Crystal  Case  Functional  Remark  NQCC C_Q for ¹⁷O [MHz]
amorphous InGaZnO4  O atom (bonded to 1 Ga and 2 Zn; 3.16 Å from the defect) at an O vacancy (charge 0; the missing O was bonded to 1 Ga and 3 Zn; nearest metals Ga at 1.5 Å, Zn at 1.5 Å, Zn at 2.6 Å, Zn at 2.7 Å and Ga at 3.6 Å)  HSE06 on r2SCAN geometries  such values missed their lab check; a learned potential made the glass  5.09